r²SCAN+rVV10 gives EuLu2Se4 in Pnma, orthorhombic a volume of 25.8 Å³ per atom.
DFT (r2SCAN) gives Ca3Pt4Ga4 in I-43m, cubic a quadrupole coupling size (Ga) of 47.4 MHz and a highest NQR line (Ga) of 23.7 MHz.